DFT results

- MgCdZn₃Se₅ [R3m]: r2SCAN+D3(BJ) volume per atom 24.2 Å³/atom